* BeMgTe6Zn4 [P3m1, #156]: GGA-PBEsol low-frequency dielectric constant 10.5
* Br6KSr2Tl [R3, #146]: GGA-PBEsol low-frequency dielectric constant 7.3
* β-BiNbO4: r2SCAN meta-GGA low-frequency dielectric constant 45.7 [experiment: BiNbO4 (phase not stated): static permittivity = 43 (ceramic, at microwave frequency)]
* Zn2PBr [I-42d], -1% uniaxial strain along [001]: GGA-PBEsol low-frequency dielectric constant 12.7